formula & symmetry & theory & remark & energy relative to the composition-weighted average of SiC and SiGe in their P63mc forms [meV atom⁻¹] \\
\hline
Si3Ge2C & Cmc21 & AM05 & doubtful: it includes the strain energy of another functional's geometry & 146.2 \\